LaI3 [Cmcm], sheet, 3 layers / r²SCAN+D4 / ionization potential: 6.2 eV
Ba<sub>6</sub>Zn<sub>2</sub>HgIn<sub>3</sub> [Immm, No. 71] / DFT-LDA (remark: doubtful: it includes the strain energy of another functional's geometry) / formation energy per atom: -0.4 eV/atom
RuIr<sub>3</sub> [Pm-3m, No. 221], (1 1 1) surface, film thickness 11.0 Å / PET-MAD-S 1.6 (machine-learned potential) / surface energy: 2.5 J m-2
ScPb2BiO6 [P21/c], (010) surface, 5.8 Å film / HSE06 hybrid DFT / ionization potential: 5.9 eV
Ag<sub>2</sub>Si<sub>4</sub>Bi<sub>5</sub>As [P1, No. 1] / DFT (PBEsol) / ΔE<sub>mix</sub> vs. Cc AgSi<sub>2</sub>As<sub>3</sub> and Cc AgSi<sub>2</sub>Bi<sub>3</sub>: 10.54 meV atom⁻¹
Mg<sub>3</sub>HgZn<sub>2</sub>Te<sub>6</sub> [P3m1, No. 156], V<sub>Zn</sub><sup>×</sup> (site 2 of 2), 36 atoms/cell / PBEsol+D3 (remark: doubtful: the moment doesn't fit the electron count, so bands are partly filled on this k-mesh) / total magnetic moment per cell: 1.247 μ_B / maximum local spin moment: 0.140 μ_B
ZrIn<sub>2</sub> [I4<sub>1</sub>/amd, No. 141], (0 0 1) surface, film thickness 6.8 Å / HSE06 hybrid DFT / computed bandgap energy: 0.0 eV
Nb5W4Mo [P4/mmm] / PET-OMAD-S (machine-learned potential) (remark: without LO-TO splitting) / highest-frequency Γ mode without LO–TO splitting: 240 cm-1
V2NbMoTe8 [Pmm2], neutral V vacancy (site 2 of 2), 24-atom cell / rVV10 (remark: doubtful) / total magnetic moment per cell: 0.000 μ_B
Cs<sub>3</sub>PtO<sub>4</sub> [I4/mmm, No. 139], (1 0 0) surface, film thickness 6.7 Å / HSE06 hybrid DFT (remark: doubtful: it includes the strain energy of another functional's geometry) / surface energy: 0.3 J m-2
Cu<sub>2</sub>HgGeS<sub>2</sub>Se<sub>2</sub> [Fmm2, No. 42], Zn<sub>Hg</sub>, substitution level 1/4 / r2SCAN meta-GGA / substitutional energy: -1.2 eV
Sc2HfP2 [P4/mbm] / MACE-MPA-0 (machine-learned potential) / G<sub>VRH</sub>: 71.54 GPa / polycrystalline Young's modulus (Hill): 177.2 GPa / elastic constant C<sub>11</sub>: 193.2 GPa / elastic constant C<sub>12</sub>: 68.84 GPa / elastic constant C<sub>13</sub>: 69.58 GPa / elastic constant C<sub>33</sub>: 214.9 GPa